Formula; Symmetry; Method; Result
lanthanum scandium carbide LaScC2; C2/m, monoclinic; r2SCAN+rVV10; "mass per unit volume 5.03 g cm⁻³; energy relative to the most stable decomposition products 86 meV/atom; cohesive energy Ec 6.35 eV/atom; density of states at the Fermi level 0.18 per eV per atom"
BaSi6N8; Imm2, orthorhombic; r2SCAN+rVV10; "mass per unit volume 3.88 g cm⁻³; energy relative to the most stable decomposition products -16 meV/atom; cohesive energy Ec 6.01 eV/atom"
lanthanum lutetium telluride LaLuTe3; P4/mmm, tetragonal; r2SCAN+rVV10; "mass per unit volume 7.05 g cm⁻³; energy relative to the most stable decomposition products 136 meV/atom; cohesive energy Ec 4.85 eV/atom; density of states at the Fermi level 0.08 per eV per atom"
MgGeAs2; I-42d, tetragonal; r2SCAN meta-GGA; "mass per unit volume 4.16 g cm⁻³; energy relative to the most stable decomposition products 8 meV/atom; cohesive energy Ec 3.19 eV/atom"
Ca2Cu2Te3; R-3m; r2SCAN meta-GGA; "mass per unit volume 5.34 g cm⁻³; energy relative to the most stable decomposition products 63 meV/atom; cohesive energy Ec 3.75 eV/atom"
copper zinc nickel oxide CuZnNiO3; P21/c, monoclinic; r2SCAN+U; "mass per unit volume 6.46 g cm⁻³; energy relative to the most stable decomposition products 87 meV/atom"
NaSrNbVO6; Fdd2, orthorhombic; r2SCAN meta-GGA; "mass per unit volume 4.90 g cm⁻³; energy relative to the most stable decomposition products 33 meV/atom; cohesive energy Ec 5.97 eV/atom"
Co2OBr2; Fddd; r2SCAN+rVV10; "mass per unit volume 5.64 g cm⁻³; energy relative to the most stable decomposition products 161 meV/atom; cohesive energy Ec 3.84 eV/atom"